Crystal	Space group	Functional	Remark	Formation enthalpy [eV/atom]
Ca2NiN2	I4/mmm, No. 139	DFT (PBEsol)	doubtful: it relaxed to a cell whose proportions differ from the given one's by over 8%	-0.74
KLi2VSe4	I-42m, No. 121	DFT (PBEsol)	-	-0.92